Simulation summary

DFT-PBEsol predicts that a (11-20) thin film of AsCe2N (about 8 Å thick (on the ordered crystal's own axes), with La for the outermost Ce) has a magnetization M of 0.2 μ_B/atom.

DFT-PBE predicts that half-Heusler MnPtSb has a magnetization M of 1.4 μ_B/atom. In experiments on MnPtSb (F-43m), the saturation moment per atom is 1.38 μB (C1b).

DFT-PBE predicts that the (0001) face of Sm (samarium) (space group No. 194) (6.1 Å film) has a magnetization M of 6.5 μ_B/atom.

DFT-PBEsol predicts that L12 Fe3Pd has a magnetization M of 2.1 μ_B/atom.

WC gives the (110) face of iron nickel boride (FeNiB) (space group No. 69) (7.1 Å film) a magnetization M of 0.7 μ_B/atom.

DFT-PBE predicts that the (11-20) surface of L11 NiCu (space group R-3m) (6.3 Å film) has a magnetization M of 0.2 μ_B/atom.

DFT-PBEsol predicts that MnSO4 (manganese(II) sulfate) (space group No. 63) has a magnetization M of 0.8 μ_B/atom.

revPBE gives the (100) surface of LiFeAs (space group P4/nmm) (3.8 Å film) a magnetization M of 0.8 μ_B/atom.

DFT-PBE gives the (110) face of Co-Au compound CoAu (space group No. 123) (3.9 Å film) a magnetization M of 1.0 μ_B/atom.

hybrid DFT (HSE06) gives zirconium vanadium nitride (Zr3VN4) (space group No. 65) a magnetization M of 0.2 μ_B/atom.

DFT-PBEsol gives the (11-20) face of Co-Pd-Ni compound CoPdNi (space group No. 156) (5.2 Å film) a magnetization M of 1.0 μ_B/atom.

DFT-PBE predicts that the (010) face of Ni-Fe compound NiFe (space group No. 65) (10.8 Å film) has a magnetization M of 1.7 μ_B/atom.